Ge2LaPtSn [I4mm] by PBEsol → frequency of the lowest Γ-point optical mode (negative values denote imaginary frequencies) 57.89 cm^-1
BiClI2Zn3 [Pm] by LDA+SOC → frequency of the lowest Γ-point optical mode (negative values denote imaginary frequencies) 18.21 cm^-1
ZnO [I4/m] by r2SCAN → frequency of the lowest Γ-point optical mode (negative values denote imaginary frequencies) 71.18 cm^-1, mean clamped-ion dielectric constant 3.697, n∞ (orientational average) 1.923; vs expt.: ZnO (wurtzite, P63mc): electronic permittivity = 3.75; ZnO (zincite, P63mc): refractive index = 2
Ge2HfO8Zr [I-4m2], +1.6% biaxial strain parallel to (100) by PBEsol → frequency of the lowest Γ-point optical mode (negative values denote imaginary frequencies) 120.5 cm^-1, directionally averaged lattice thermal conductivity κL at 300 K 9.006 W/(m·K), κL perpendicular to c at 300 K 8.590 W/(m·K), κL,c(300 K) 9.838 W/(m·K), average lattice thermal conductivity of the isotopically pure crystal at 300 K 9.076 W/(m·K)
OsSc2Zn3 [P4/mmm] by HSE06 → frequency of the lowest Γ-point optical mode (negative values denote imaginary frequencies) 71.05 cm^-1
Cu2GaGeLa [I4mm] by PET-OMAD-S (machine-learned potential) → frequency of the lowest Γ-point optical mode (negative values denote imaginary frequencies) 39.71 cm^-1
BaMg2O3 [Immm], +0.8% biaxial strain parallel to (100) by PBEsol → frequency of the lowest Γ-point optical mode (negative values denote imaginary frequencies) 102.8 cm^-1, directionally averaged lattice thermal conductivity κL at 300 K 8.621 W/(m·K), average lattice thermal conductivity of the isotopically pure crystal at 300 K 8.780 W/(m·K)
Mg2TiO4 [P-3m1], +3% shear strain between [1-100] and [0001] by PBEsol → frequency of the lowest Γ-point optical mode (negative values denote imaginary frequencies) 90.13 cm^-1, mean clamped-ion dielectric constant 3.515, n∞ (orientational average) 1.875; vs expt.: unstrained Mg2TiO4 (cubic, Fd-3m): refractive index = 1.959 (at 589 nm)
KIrS2 [R3m] by LDA → frequency of the lowest Γ-point optical mode (negative values denote imaginary frequencies) 119.6 cm^-1
AlB2N3 [Cm] by r2SCAN+rVV10 → frequency of the lowest Γ-point optical mode (negative values denote imaginary frequencies) 158.8 cm^-1, directionally averaged lattice thermal conductivity κL at 300 K 186.3 W/(m·K), average lattice thermal conductivity of the isotopically pure crystal at 300 K 195.0 W/(m·K)
Ba2GaO6Sb [Fm-3m] by WC → frequency of the lowest Γ-point optical mode (negative values denote imaginary frequencies) 93.67 cm^-1
ScNbRh4 [F-43m] by HSE06 → frequency of the lowest Γ-point optical mode (negative values denote imaginary frequencies) -124.0 cm^-1
CoCu4FeTa2 [Cmmm] by PET-OMat-S (machine-learned potential) → frequency of the lowest Γ-point optical mode (negative values denote imaginary frequencies) -52.85 cm^-1
CdLi2S4Sn [I-42m], -3% biaxial strain parallel to (001) by r2SCAN → frequency of the lowest Γ-point optical mode (negative values denote imaginary frequencies) 71.88 cm^-1, mean clamped-ion dielectric constant 4.654, n∞ (orientational average) 2.157, birefringence (ne − no) -0.065
In3AlAs3Sb [Pmm2] by HSE06 → frequency of the lowest Γ-point optical mode (negative values denote imaginary frequencies) 45.03 cm^-1
AuF6K [R-3m] by r2SCAN → frequency of the lowest Γ-point optical mode (negative values denote imaginary frequencies) -49.95 cm^-1, mean clamped-ion dielectric constant 2.447, n∞ (orientational average) 1.564